Simulation summary

HLE16 predicts that cubic Li9NS3 (#221) has a calculated band gap of 3.75 eV. PBEsol gives orthorhombic Ga4CuMnSc2 (#38) a mean atomic volume of 15.8 Å3/atom.